{"compound": "α-cristobalite SiO2(101) with a single-silanol density of 4.9 nm⁻²", "system": "band of the bend of OH bonded to Hf and Si (one mode per cell) at the reacting site after the step O-HfCl3* + HCOOH → O-HfCl2(O2CH)* + HCl (earlier: HfCl4 binds at O-H and loses Cl as HCl), in-plane cell area of 1.6 nm²", "method": "PBEsol", "remark": "not checked against measurements; another conformer than in r2SCAN+rVV10; the product may have lower forms; rough, from few k-points", "sum of the two in-plane components of the infrared intensity per cell [km/mol]": 130}